Within HSE, interstitial F in monoclinic ZrO2 (P21/c) (remark: the guest may have taken a host atom's site) is found to have a distance from the F atom to its nearest neighbour, Zr (charge +3) of 2.20 Å and a distance from the F atom to its nearest neighbour, Zr (charge +1) of 2.18 Å.